Task: estimate the r2SCAN+D3(BJ) result for chromium silicon tritelluride (R3̄) (+2.4% uniaxial strain parallel to [11̄00]).
Answer: strain averaged over the two transverse directions -0.646 %

Q: What does r²SCAN give for Zr₂N₂S (P3̄m1) (-0.8% uniaxial strain parallel to [0001])?
A: The strain averaged over the two transverse directions is 0.192 %.

Task: estimate the r²SCAN result for L10 MnPd (P4/mmm) (+2% uniaxial strain along [001]).
Answer: strain averaged over the two transverse directions -0.867 %

Q: What does HSE06 give for lithium indium ditelluride (P3̄m1) (+1.5% uniaxial strain parallel to [112̄0])?
A: The strain averaged over the two transverse directions is -0.462 %.

Q: What does r²SCAN give for body-centered tetragonal indium metal (+1.6% uniaxial strain parallel to [110])?
A: The strain averaged over the two transverse directions is -0.521 %.

Q: What does HSE06 give for Ca₃SeC₃ (P6̄m2) (-1.5% uniaxial strain parallel to [0001])?
A: The strain averaged over the two transverse directions is 0.174 %.

Q: What does r²SCAN give for Si₅C (P6̄m2) (-3% uniaxial strain parallel to [11̄00])?
A: The strain averaged over the two transverse directions is 0.617 %.

Task: estimate the r²SCAN result for wurtzite magnesium selenide (+0.75% uniaxial strain parallel to [11̄00]).
Answer: strain averaged over the two transverse directions -0.255 %

Task: estimate the PBEsol result for SrMg₂As₂ (P3̄m1) (+3% uniaxial strain parallel to [0001]).
Answer: strain averaged over the two transverse directions -0.547 %

Task: estimate the HSE06 result for SrBeSbH (P3m1) (-3% uniaxial strain parallel to [0001]).
Answer: strain averaged over the two transverse directions 0.487 %

Task: estimate the r²SCAN result for α-elemental bismuth (+1.5% uniaxial strain parallel to [11̄00]).
Answer: strain averaged over the two transverse directions -0.619 %

Task: estimate the r²SCAN result for ordered Mg₀.₅Zn₀.₅O (R3̄m) (+0.8% uniaxial strain parallel to [0001]).
Answer: strain averaged over the two transverse directions -0.182 %

Task: estimate the r²SCAN result for YTlSSe (P6̄m2) (-3.6% uniaxial strain parallel to [0001]).
Answer: strain averaged over the two transverse directions 1.024 %

Task: estimate the r²SCAN result for CoCu₅ (P4/mmm) (+1.5% uniaxial strain parallel to [001]).
Answer: strain averaged over the two transverse directions -0.535 %

Task: estimate the HSE06 result for hexagonal chromium disilicide (+4.5% uniaxial strain parallel to [112̄0]).
Answer: strain averaged over the two transverse directions -0.655 %

Q: What does r²SCAN give for CaNi₄O₈ (R3̄m) (-1% uniaxial strain parallel to [0001])?
A: The strain averaged over the two transverse directions is 0.123 %.

Q: What does r²SCAN give for scandium orthotantalate (I4̄m2) (-1.5% uniaxial strain parallel to [001])?
A: The strain averaged over the two transverse directions is 0.372 %.

Task: estimate the r²SCAN result for tetrapalladium sulfide (P4̄2₁c) (-1% uniaxial strain parallel to [110]).
Answer: strain averaged over the two transverse directions 0.401 %

Q: What does r²SCAN give for WRu₂Ni (P4/mmm) (+2% uniaxial strain parallel to [001])?
A: The strain averaged over the two transverse directions is -0.750 %.

Q: What does r²SCAN give for ordered Sc₀.₇₅In₀.₂₅N (I4/mmm) (+1% uniaxial strain parallel to [001])?
A: The strain averaged over the two transverse directions is -0.249 %.

Task: estimate the PBEsol result for ordered Mg₀.₅Cd₀.₂₅Zn₀.₂₅O (R3̄m) (+2% uniaxial strain parallel to [0001]).
Answer: strain averaged over the two transverse directions -0.496 %

Task: estimate the r2SCAN+rVV10 result for SnBi₄S₇ (P3̄m1) (+2.4% uniaxial strain parallel to [112̄0]).
Answer: strain averaged over the two transverse directions -0.800 %

Task: estimate the r²SCAN result for AlRhF₆ (R3̄) (+1.5% uniaxial strain parallel to [11̄00]).
Answer: strain averaged over the two transverse directions -0.224 %

Task: estimate the r²SCAN result for In3Al2As5 (R3m) (+1.5% uniaxial strain along [0001]).
Answer: strain averaged over the two transverse directions -0.319 %

Task: estimate the r²SCAN result for Ge₉C (R3m) (-0.8% uniaxial strain parallel to [0001]).
Answer: strain averaged over the two transverse directions 0.126 %

Task: estimate the r²SCAN result for SiGe₄C (P3m1) (+1.5% uniaxial strain parallel to [11̄00]).
Answer: strain averaged over the two transverse directions -0.328 %

Task: estimate the r²SCAN result for Sr2Mg2SiGe (P4mm) (-1.5% uniaxial strain along [110]).
Answer: strain averaged over the two transverse directions 0.337 %

Task: estimate the r²SCAN result for AlBP₂ (P3m1) (+1% uniaxial strain parallel to [11̄00]).
Answer: strain averaged over the two transverse directions -0.164 %

Q: What does r²SCAN give for stannite Cu2ZnSiTe4 (I-42m) (+0.75% uniaxial strain along [110])?
A: The strain averaged over the two transverse directions is -0.210 %.

Task: estimate the r2SCAN+D3(BJ) result for Sb₂Se₂Te (R3̄m) (-3% uniaxial strain parallel to [112̄0]).
Answer: strain averaged over the two transverse directions 1.011 %

Task: estimate the r2SCAN+D3(BJ) result for Hf₂NbSe₂Te₄ (P3m1) (+1.5% uniaxial strain parallel to [112̄0]).
Answer: strain averaged over the two transverse directions -0.306 %

Q: What does r²SCAN give for aluminium antimonide (P4₂/mnm) (-0.5% uniaxial strain parallel to [110])?
A: The strain averaged over the two transverse directions is 0.153 %.